Simulation summary

WC gives NaIn (Pm-3m) (remark: doubtful: it includes the strain energy of another functional's geometry) a mixing energy relative to Na and In in the Im-3m structure of -65.65 meV/atom.